Simulation summary

With revTPSS, we obtain for hexagonal Mo₂P₃ (P6̄m2) ((0001) in-plane biaxial strain of +0.75%) a density of states within about 0.2 eV of the Fermi energy of 0.232 states/eV per atom, an energy difference ΔE with respect to the unstrained lattice of 1.357 meV per atom and an average in-plane stress (σxx + σyy)/2 (tensile > 0) of 1.918 GPa.
With r²SCAN, we obtain for Ta6O (C2/m) (at 15 GPa) (remark: without LO-TO splitting) a top zone-centre optical mode of 703 cm^-1.
With SevenNet-l3i5 (machine-learned potential), we obtain for rhombohedral PbTl₂GeBr₆ (R3) a stiffness matrix element C44 of 3.63 GPa, a VRH Poisson's ratio of 0.295, a longitudinal sound velocity vl (polycrystalline) of 1.424 km s⁻¹, a polycrystalline shear wave velocity of 0.767 km s⁻¹ and an elastic Debye temperature θD of 73.89 K.
Calculations on monoclinic Pb₂Sn₂S₂TeSe (Pm) ([100] axis strained uniaxially by +2.4%) with rVV10 yield a volume of 30.2 Å³ per atom.
Calculations on Sc2Y (P6/mmm) with vdW-DF-cx yield a volume of 25.9 Å³ per atom.
Calculations on cubic Cu₂Na (Fd3̄m) with PET-MAD-S 1.6 (machine-learned potential) yield a polycrystalline shear modulus in the Voigt-Reuss-Hill approximation of 35.56 GPa, a VRH Young's modulus of 90.39 GPa, a stiffness matrix element C11 of 107.3 GPa, a stiffness matrix element C12 of 44.90 GPa, a stiffness matrix element C44 of 38.80 GPa and a VRH Poisson's ratio of 0.271.
With BLYP, we obtain for tetragonal AlCuMo₂ (I4/mmm) a volume of 15.3 Å³ per atom.
Calculations on CH2N4 (P1) with LDA (remark: without LO-TO splitting) yield a top zone-centre optical mode of 3175 cm^-1.
Calculations on LaNiCuZn (R3m) with r²SCAN yield a ρλ perpendicular to the c-axis of 9.634 10⁻¹⁶ Ω m² and a ρλ along the c-axis of 18.42 10⁻¹⁶ Ω m².
Calculations on orthorhombic NiZrGe (Pnma) (at the lattice parameters of TiNiGe) with r²SCAN yield a mean distance to the closest neighbouring atom of 2.422 Å and a mean distance between the zirconium site and the 11 closest atoms of 2.765 Å.
With HSE, we obtain for Be2ZnHgS4 (P-42m) (remark: without LO-TO splitting) a top zone-centre optical mode of 547 cm^-1.
With r²SCAN, we obtain for AlBN2 (R3m) (remark: without LO-TO splitting) a top zone-centre optical mode of 1166 cm^-1.
Calculations on hexagonal AlAuZr (P6₃/mmc) ([112̄0] axis strained uniaxially by +1.5%) with r²SCAN (remark: without LO-TO splitting) yield a top zone-centre optical mode of 327 cm^-1.
With r²SCAN, we obtain for rhombohedral Ti₂CS (R3m) a ρλ along the c-axis of 124.6 10⁻¹⁶ Ω m².
With LDA, we obtain for trigonal Ta₂TiSiC₄ (P3m1) (remark: doubtful: it includes the strain energy of another functional's geometry) a heat of formation of -0.01 eV atom⁻¹.
Calculations on orthorhombic Y₂Si (Cmcm) with GGA-PBEsol yield a density of states within about 0.2 eV of the Fermi energy of 0.674 states/eV per atom, a ħω_p (directional average) of 1.733 eV and a ρ × λ (directional average) of 44.98 10⁻¹⁶ Ω m².